formula  case  functional  remark  result
N on Si's site with added H near the interface of nitrided SiO2 on Si(001)  distance from interface 1 into the Si: 7.6 Å  HSE06  one site in one model; one charge is only metastable; the passivant doesn't stay bonded at the defect; this method missed its lab check  transition level above valence band of Si (+1/0) -0.34 eV
Si-site P complexed with H in the vicinity of the Si(001)–Si3N4 interface  distance from interface 1 into the Si: 1.2 Å  TASK  one site in one model; one charge is only metastable; the same calculation in HSE06 missed its lab check  transition level above valence band of Si (+2/0) -0.17 eV; transition level above valence band of Si (+1/0) -0.44 eV
V_O+F near the interface of the Al-doped HfO2/SiO2 stack on Si(001)  0.5 Å into the amorphous SiO2 from interface 2, the first interface of SiO2 with HfO2  r²SCAN  one site in one model; the passivant doesn't stay bonded at the defect; includes a wider rearrangement of the stack; the same calculation in HSE06 missed its lab check  transition level above valence band of Si (+1/-1) 0.26 eV
near-interfacial V_O (S added) in HfO2/Si(001)  0.3 Å into the amorphous HfO2 from interface 1, the upper (001) face of silicon against HfO2  TASK  one site in one model; includes a wider rearrangement of the stack; the same calculation in HSE06 missed its lab check  transition level above valence band of Si (+2/0) 0.35 eV
an O vacancy with added H near the interface of Si4O5N2 on Si(001)  4.7 Å into the amorphous Si4O5N2 from interface 1  TASK  one site in one model; one charge is only metastable; its depth differs with its charge; the same calculation in HSE06 missed its lab check  transition level above valence band of Si (0/-1) 1.56 eV
a Si dangling bond (backed by two Si and one O) with As in place of the Si near the interface of Al2O3 on Si(001)  0.6 Å into the Si from interface 2, the lower (001) face of Si against Al2O3  r²SCAN  one site in one model; one charge is only metastable; the same calculation in HSE06 missed its lab check  transition level above valence band of Si (0/-1) -0.38 eV
interstitial H near the Si(001)/Si2N2O interface  Δz = 5.6 Å into Si from interface 1, 2 Si bonded in the +1 state, 1 Si in the -1 state  HISS  one site in one model; a metastable level in HSE06; the same calculation in HSE06 missed its lab check  transition level above valence band of Si (+1/0) 1.20 eV
N on Si's site near the interface of pseudomorphic Si0.75Ge0.25 on Si(001)  d = 3.1 Å from interface 1 into Si0.75Ge0.25, NN: 4 Si  HSE06  one site in one model; this method missed its lab check  transition level above valence band of Si (0/-1) 0.85 eV; transition level below conduction band of Si (0/-1) 0.28 eV